DFT results

Within PET-OMat-S (machine-learned potential), LaPtSiGe [No. 38] is found to have a transverse wave speed cT in a polycrystalline solid of 2.363 km/s and a Debye temperature from elastic constants of 286.4 K.
Within PET-MAD-S 1.6 (machine-learned potential), Rb₂BaCd₂SeS₃ [No. 8] is found to have a transverse wave speed cT in a polycrystalline solid of 1.613 km/s and a Debye temperature from elastic constants of 167.2 K.